Computed values

With r2SCAN, we obtain for I_i migration in IrSi in Pnma, No. 62 (at the energy minimum I displaces one Si atom and sits on its lattice site) (remark: not checked against measurements; the lowest interstitial has a host atom off its site, which may take a high barrier to reach; the small cell strains the interstitial, raising its energy; the small cell strains the saddle, raising its energy; a lower path may have been missed; reaching this path from the most stable site may cost more) a migration energy for three-dimensional diffusion excluding zero-point energy of 3.20 eV and a 3D migration energy barrier Em with zero-point correction of 3.18 eV.
Calculations on O_i migration in TiC in Fm-3m, No. 225 (at the energy minimum O displaces one C atom and sits on its lattice site) with PBEsol on rescaled r2SCAN geometries (remark: not checked against measurements; a lower path may have been missed) yield a migration energy for three-dimensional diffusion excluding zero-point energy of 4.34 eV and an energy barrier to diffusion in 3D with zero-point vibrational energy from r2SCAN of 4.31 eV.
Calculations on Ar migration by the interstitial mechanism in Ta2N in P-31m with r2SCAN+rVV10 on rescaled r2SCAN geometries (remark: not checked against measurements; the lowest interstitial has a host atom off its site, which may take a high barrier to reach; in the undisturbed crystal it would dissolve less, bind to vacancies more strongly and perhaps move faster; the small cell strains the saddle, raising its energy) yield a migration energy for three-dimensional diffusion excluding zero-point energy of 1.42 eV and an energy barrier to diffusion in 3D with zero-point vibrational energy from r2SCAN of 1.42 eV.
Calculations on O_i migration in VSi2 in P6_222, No. 180 with r2SCAN (remark: not checked against measurements; a lower path may have been missed) yield a migration energy for three-dimensional diffusion excluding zero-point energy of 0.75 eV and a 3D migration energy barrier Em with zero-point correction of 0.72 eV.